DFT results

an isolated AlN(10-10) slab of 6 cation planes built from the P6_3mc wurtzite phase (cell: 2×1, cell area: 31 Å², H2O uptake: 1 per face per cell) was studied in LDA on r2SCAN+rVV10 geometries (remark: not checked against measurements), where its E_rel (refs. bulk P63mc WZ and free H2O, 0 K) equals 69.0 meV per cation.

Within r2SCAN+rVV10, an isolated GaN(11-20) slab of 10 cation planes built from the P6_3mc wurtzite phase (3 H2O(ads) per side per cell, cell area 29 Å²) (remark: not checked against measurements) is found to have an E_rel (refs. bulk P63mc WZ and free H2O, 0 K) of -203.1 meV per cation.